Q: What does MACE-MPA-0 (machine-learned potential) give for the lanthanum gallium selenide LaGaSe2 (Pmn2_1)?
A: The bulk elastic modulus is 56 GPa.

Task: estimate the WC result for copper monoxide (CuO) (P4_2/mmc).
Answer: bulk elastic modulus 170 GPa

Task: estimate the PBEsol result for AlGaN2 (R3m) (1 + 1 superlattice).
Answer: bulk elastic modulus 195 GPa

Q: What does PET-MAD-S 1.6 (machine-learned potential) give for TiNbMoRu4Ag (P4/mmm) (1 + 1 superlattice)?
A: The bulk elastic modulus is 201 GPa.

Task: estimate the EAM (force field) result for Ta6AgAu (P4/mmm) (1 + 1 superlattice).
Answer: bulk elastic modulus 173 GPa

Q: What does PET-OMat-S (machine-learned potential) give for the nickel tin antimonide Ni6SnSb (P-6m2) (superlattice period 1 + 1)?
A: The bulk elastic modulus is 168 GPa.

Q: What does PET-OMAD-S (machine-learned potential) give for HfCu intermetallic (P4/nmm)?
A: The bulk elastic modulus is 124 GPa.

Task: estimate the MACE-MPA-0 (machine-learned potential) result for NiSnSb2 (P3m1).
Answer: bulk elastic modulus 51 GPa

Q: What does SevenNet-0 (machine-learned potential) give for MgZnSn2Sb4 (P2221) (2 + 2 superlattice)?
A: The bulk elastic modulus is 41 GPa.

Q: What does PET-MAD-S 1.6 (machine-learned potential) give for the titanium vanadium boride TiVB2 (P2_1/m) (superlattice period 4 + 4)?
A: The bulk elastic modulus is 196 GPa.

Task: estimate the PET-OMat-S (machine-learned potential) result for AlGaS2Te (Pmm2) (2 + 2 superlattice).
Answer: bulk elastic modulus 25 GPa

Q: What does PET-OMAD-S (machine-learned potential) give for ordered Cs0.5Rb0.5CdSb (P4mm)?
A: The bulk elastic modulus is 19 GPa.